Calculated properties

Within DFT (PBE), a sheet of W2Se3S (remark: doubtful) is found to have a valence band maximum below the vacuum level of 5.07 eV.
A sheet of BiSbS3 was studied in HSE06@PBE (remark: doubtful), where its valence band maximum below the vacuum level equals 6.44 eV.
Within LAK, a sheet of BiSb5Te9 (uniaxial strain εyy = +2%, y in-plane and ⊥ shortest lattice vector) is found to have a valence band maximum below the vacuum level of 5.21 eV.
Within r²SCAN+rVV10, a sheet of BaSnO2 (remark: doubtful) is found to have a valence band maximum below the vacuum level of 4.43 eV.